Simulation summary

- KLiCd3O4 (#8): DFT (PBEsol) energy of formation -1.26 eV per atom
- Ca2ScPt7P3 (#119): r²SCAN+SOC energy of formation -1.12 eV per atom
- ScCrO4 (#141), initial space group I41/amd: MS-B86bl (remark: doubtful: it includes the strain energy of another functional's geometry) energy of formation -2.35 eV per atom
- Hf3TaSiGe (#39): DFT (PBEsol) energy of formation -0.69 eV per atom
- MgRh4ZnGa2 (#119): PET-OMat-S (machine-learned potential) energy of formation -0.63 eV per atom
- MoZrVS6 (#156): rev-vdW-DF2 energy of formation -1.09 eV per atom
- Ti6CuP2 (#189): PET-MAD-S 1.6 (machine-learned potential) energy of formation -0.77 eV per atom
- Mn2FeCoNi2 (#156): DFT (PBEsol) energy of formation 0.12 eV per atom
- Zr8Au2GaPd (#89): rMS-RPBEl (remark: doubtful: it includes the strain energy of another functional's geometry) energy of formation -0.48 eV per atom
- Ag7Cu (Cmmm): HSE06 hybrid DFT energy of formation 0.03 eV per atom
- In2Ga2Te3S (#63): DFT (PBEsol) energy of formation -0.32 eV per atom
- Nb3Si5C8 (#156): DFT (PBEsol) energy of formation 0.05 eV per atom